Calculated properties

DFT-HSE06 predicts that the GdRbTe4(1 0 0) surface [P4/nbm, no. 125] (13.5 Å thick layer) has an ionization potential of 4.9 eV.
DFT-r2SCAN gives the Ga2In3AsSb4(0 1 0) surface [Cm, no. 8] (6.7 Å thick layer) an ionization potential of 4.9 eV.
HISS+SOC predicts that the (100) surface of Cs2CuAuBr6 [I4/mmm] (11.3 Å film) has an ionization potential of 6.9 eV.
DFT-HSE06 gives a thin (100)-oriented layer of Y2Ge3N4O3 (film thickness ~8 Å, plane indexed on the ordered lattice, P replacing the outermost N atoms) an ionization potential of 5.8 eV.
DFT-PBEsol predicts that the Hg3STe2(0 1 0) surface [Imm2, no. 44] (13.4 Å thick layer) has an ionization potential of 4.9 eV.
HISS gives the CuBaAs(1 1 0) surface [I41md, no. 109] (9.4 Å thick layer) an ionization potential of 3.8 eV.
PBEsol+D3(BJ) gives the Zn2PbCs2S4(0 1 0) surface [C2/m, no. 12] (4.0 Å thick layer) an ionization potential of 4.3 eV.
DFT-PBEsol gives the (100) surface of beta-TaNO [P21/c] (14.7 Å film) an ionization potential of 6.8 eV.
DFT-HSE06 gives the LaBS3(1 0 0) surface [P21/m, no. 11] (10.0 Å thick layer) an ionization potential of 6.3 eV.
r2SCAN+D3(BJ) predicts that a sheet of VSe2 [Cmce] (2 layers) has an ionization potential of 5.6 eV.
DFT-PBEsol predicts that the wolframite-type indium vanadate(0 0 1) surface (4.9 Å thick layer) has an ionization potential of 8.1 eV.
DFT-r2SCAN predicts that the AlIn3As4(11-20) surface [P3m1, no. 156] (4.2 Å thick layer) has an ionization potential of 5.7 eV.
DFT-PBEsol predicts that a neutral Mn antisite on the Ge site (Mn_{Ge}) in a sheet of Mn2GeI6 (36-atom host supercell) (remark: not the ground state) has an ionization potential of 5.4 eV.
DFT-r2SCAN predicts that the Sn3CdSe4(10-10) surface [R-3m, no. 166] (4.8 Å thick layer) (remark: doubtful: the cells may differ in a second way, such as a distortion that only some of them made, so their differences needn't come from the stated change) has an ionization potential of 4.6 eV.
r2SCAN+D3(BJ) gives a two-dimensional (2D) nanosheet of BiInS [C2/m, no. 12] (3-layer) an ionization potential of 4.9 eV.
DFT-HSE06 gives the Hg4CdSe2Te3(11-20) surface [R3m, no. 160] (4.5 Å thick layer) an ionization potential of 5.7 eV.
DFT (LDA) gives the (100) surface of TaIrO4 [C2/m] (17.8 Å film) an ionization potential of 6.5 eV.
DFT-r2SCAN gives the Al2GeO5(0 0 1) surface [Cmcm, no. 63] (4.7 Å thick layer) an ionization potential of 5.9 eV.
r2SCAN+D3(BJ)-ATM predicts that the Ga2SiS(1 1 0) surface [I-42d, no. 122] (9.8 Å thick layer) has an ionization potential of 5.4 eV.
DFT-HSE06 predicts that the (101) surface of CaSnS2 [P4/nmm] (7.6 Å film) has an ionization potential of 5.8 eV.
DFT-r2SCAN predicts that the cotunnite-type manganese(II) fluoride(0 0 1) surface (13.7 Å thick layer) (remark: not the ground state) has an ionization potential of 6.0 eV.
DFT-r2SCAN gives the HfCu2Se3(1 1 0) surface [C2/m, no. 12] (3.7 Å thick layer) an ionization potential of 5.6 eV.
As measured, ZnSe (F-43m) has an ionisation energy of 6.7 eV (sum of band gap and electron affinity). DFT (LDA) predicts that a (0 0 1)-oriented surface of ZnSe (zinc selenide) [P42/mnm, no. 136] (12.0 Å thick layer) has an ionization potential of 5.9 eV.
DFT (LDA) predicts that a two-dimensional (2D) nanosheet of NbSe2IBr [P-1, no. 2] (4-layer) has an ionization potential of 5.3 eV.
DFT-r2SCAN gives the ZnMgSSe(11-20) surface [R3m, no. 160] (8.0 Å thick layer) an ionization potential of 6.3 eV.
DFT-PBEsol predicts that the (100) surface of Cd4ZnTe5 [I-4] (5.1 Å film) has an ionization potential of 5.4 eV.
DFT-HSE06 predicts that the (010) surface of BaV2O6 [P21/c] (7.9 Å film) has an ionization potential of 7.5 eV.
DFT (LDA) gives a two-dimensional (2D) nanosheet of WO2F2 (tungsten difluoride dioxide) [Cc, no. 9] (2-layer) an ionization potential of 9.0 eV.
HSE12 predicts that the CuYO3(1 0 0) surface [Pnma, no. 62] (12.4 Å thick layer) has an ionization potential of 7.1 eV.
DFT (LDA) gives the TlCsF2(0 0 1) surface [C2/m, no. 12] (10.8 Å thick layer) an ionization potential of 5.7 eV.
optB86b-vdW gives a two-dimensional (2D) nanosheet of Mo2Nb2O11 [R-3m, no. 166] (2-layer) an ionization potential of 8.9 eV.
DFT-r2SCAN gives the (010) surface of Sr2ScSbO6 [P21/c] (8.5 Å film) an ionization potential of 6.3 eV.